Simulation summary

[r2SCAN] rhombohedral MgCr3VS8 (#160): bulk modulus divided by modulus of rigidity = 2.09, longitudinal elastic wave velocity (vl) = 5.71 km/s, transverse sound velocity = 3.08 km/s, Debye velocity = 3.44 km/s, Debye temp. = 385 K, minimum lattice thermal conductivity = 0.93 W m-1 K-1